First-principles data

Calculations on a (101) slab of tetragonal Ta$_4$VGe$_3$ (space group #140) (11.1 Å slab) with PBEsol yield a γ$_{surf}$ of 2.18 J/m². With HSE06, we obtain for a (11$\bar{2}$0) slab of kotulskite (PdTe) (space group #194) (6.2 Å slab) (remark: doubtful: it includes the strain energy of another functional's geometry) a γ$_{surf}$ of 0.45 J/m². With PBEsol, we obtain for the (10-10) surface of Zn2Al7 (space group P-31m) (8.5 Å film) a γ$_{surf}$ of 1.01 J/m². With LAK, we obtain for a (100) slab of orthorhombic GaB$_4$As$_5$ (space group #44) (6.9 Å slab) (remark: doubtful: it includes the strain energy of another functional's geometry) a γ$_{surf}$ of 1.09 J/m². With LDA, we obtain for a (010) slab of monoclinic Y$_3$Au$_2$Ge$_4$ (space group #12) (8.7 Å slab) (remark: doubtful: it includes the strain energy of another functional's geometry) a γ$_{surf}$ of 1.27 J/m². Calculations on the (100) surface of Zr2TiO6 (space group P42/mnm) (9.5 Å film) with LDA (remark: doubtful: it includes the strain energy of another functional's geometry) yield a γ$_{surf}$ of 1.28 J/m². Calculations on a (10$\bar{1}$0) slab of rhombohedral Sc$_4$AgIn$_2$Ga (space group #166) (7.0 Å slab) with WC (remark: doubtful: it includes the strain energy of another functional's geometry) yield a γ$_{surf}$ of 1.42 J/m². With r2SCAN, we obtain for a (11$\bar{2}$0) slab of trigonal MgBeZnTe$_3$ (space group #156) (4.2 Å slab) a γ$_{surf}$ of 0.25 J/m². With HSE06, we obtain for a (110) slab of tetragonal La$_5$NS$_4$ (space group #139) (11.5 Å slab) (remark: doubtful: it includes the strain energy of another functional's geometry) a γ$_{surf}$ of 0.48 J/m². With PBEsol, we obtain for a (10$\bar{1}$0) slab of rhombohedral V$_3$Mo$_3$Sb$_2$ (space group #155) (4.1 Å slab) a γ$_{surf}$ of 1.98 J/m². Calculations on the (110) surface of Ca4Ga2N (space group I41/amd) (8.4 Å film) with WC (remark: doubtful: it includes the strain energy of another functional's geometry) yield a γ$_{surf}$ of 1.04 J/m². With PBEsol, we obtain for a (10$\bar{1}$1) slab of rhombohedral Fe$_2$Ir$_3$ (space group #166) (6.9 Å slab) a γ$_{surf}$ of 3.04 J/m².